Computed values

When tetragonal Ir5Pt (P4/mmm) is calculated with hybrid DFT (HSE06) (remark: doubtful: it includes the strain energy of another functional's geometry), the heat of formation is 0.03 eV per atom.

When triclinic Co6Fe4NiPd5 (P-1) is calculated with hybrid DFT (HSE06) (remark: doubtful: it includes the strain energy of another functional's geometry), the heat of formation is -0.15 eV per atom.

We ran DFT (r2SCAN) on rhombohedral Cd8SeTe7 (R3m) and found that its heat of formation is -0.58 eV per atom.

We ran PET-OMat-S (machine-learned potential) on hexagonal AlFe3Nb2 (P6_3/mmc) and found that its heat of formation is -0.28 eV per atom.

When monoclinic Bi3PS3 (P2_1/m) is calculated with PBEsol+D3(BJ) (remark: doubtful: it includes the strain energy of another functional's geometry), the heat of formation is -0.30 eV per atom.

When trigonal HfN4TiZr2 (P3m1) is calculated with PET-MAD-S 1.6 (machine-learned potential), the heat of formation is -1.91 eV per atom.

When orthorhombic Bi2La3Te (Immm) is calculated with DFT-LDA (remark: doubtful: it includes the strain energy of another functional's geometry), the heat of formation is -1.30 eV per atom.

We ran DFT (r2SCAN) on monoclinic Ga4InP4Sb (Cm) and found that its heat of formation is -0.40 eV per atom.

We ran hybrid DFT (HSE06) on RbCdGeAs2 (P-1) and found that its heat of formation is -0.37 eV per atom.

We ran hybrid DFT (HSE06) on ScAgGe (P-6m2) (remark: doubtful: it includes the strain energy of another functional's geometry) and found that its heat of formation is -0.50 eV per atom.

When TaNb3Ru12 (Im-3m) is calculated with revTPSS (remark: doubtful: it includes the strain energy of another functional's geometry), the heat of formation is -0.11 eV per atom.

We ran DFT (r2SCAN) on triclinic AsS5ScY5 (P1) and found that its heat of formation is -2.20 eV per atom.

When tetragonal CrTi2Zn (P4/mmm) is calculated with hybrid DFT (HSE06) (remark: doubtful: it includes the strain energy of another functional's geometry), the heat of formation is 0.11 eV per atom.

When hexagonal C2GeNb4Si (P-6m2) is calculated with PET-OMAD-S (machine-learned potential), the heat of formation is -0.63 eV per atom.

We ran WC on monoclinic As2Cs2Ga2O (C2/m) and found that its heat of formation is -0.97 eV per atom.

When orthorhombic NiSiW (Pnma) is calculated with r2SCAN+rVV10 (remark: doubtful: it includes the strain energy of another functional's geometry), the heat of formation is -0.36 eV per atom.

When monoclinic bismuth orthoborate (P2_1/c) is calculated with MS-PBEl (remark: doubtful: it includes the strain energy of another functional's geometry), the heat of formation is -1.75 eV per atom.

When orthorhombic Pd5Sn2 (Ibam) is calculated with hybrid DFT (HSE06) (remark: doubtful: it includes the strain energy of another functional's geometry), the heat of formation is -0.69 eV per atom.

When a sheet of rhombohedral Mn3RhTe8 (R-3m) (layer count 1) is calculated with rVV10, the heat of formation is -0.08 eV per atom.

We ran hybrid DFT (HSE06) on orthorhombic AlHf2Zr3 (Amm2) (remark: doubtful: it includes the strain energy of another functional's geometry) and found that its heat of formation is -0.14 eV per atom.

When tetragonal AgCrTi2 (P4/mmm) is calculated with DFT (r2SCAN), the heat of formation is 0.05 eV per atom.

When cubic AlC2SnTi6 (Fm-3m) is calculated with DFT (r2SCAN), the heat of formation is -0.69 eV per atom.

We ran optB88-vdW on FeSi2 (Cmce) (remark: doubtful: it includes the strain energy of another functional's geometry) and found that its heat of formation is -0.34 eV per atom. When it is measured, the formation enthalpy is -0.28 eV/atom (β-lebeauite, 298 K).

When monoclinic Ni2Si4Zr3 (C2/m) is calculated with SevenNet-l3i5 (machine-learned potential), the heat of formation is -0.87 eV per atom.

When monoclinic BrLiO2Po (P2_1/m) is calculated with DFT (PBEsol), the heat of formation is -1.34 eV per atom.

We ran MACE-MPA-0 (machine-learned potential) on Zr5NbC5 (C2/m) and found that its heat of formation is -0.79 eV per atom.

When rhombohedral Ag2As2CaLi2 (R-3m) is calculated with DFT-LDA (remark: doubtful: it includes the strain energy of another functional's geometry), the heat of formation is -0.65 eV per atom.

We ran hybrid DFT (HSE06) on SnPtO4 (I41md) and found that its heat of formation is -1.08 eV per atom.

We ran hybrid DFT (HSE06) on orthorhombic CaCdMg2Se3Te (Immm) and found that its heat of formation is -1.23 eV per atom.

We ran hybrid DFT (HSE06) on orthorhombic AgHfSc (Pnma) (remark: doubtful: it includes the strain energy of another functional's geometry) and found that its heat of formation is -0.08 eV per atom.

When tetragonal La4Si4Ti3Zr (I-42m) is calculated with DFT (PBEsol), the heat of formation is -0.60 eV per atom.

We ran TM on trigonal Hf2S3Te (P-3m1) (remark: doubtful: it includes the strain energy of another functional's geometry) and found that its heat of formation is -1.45 eV per atom.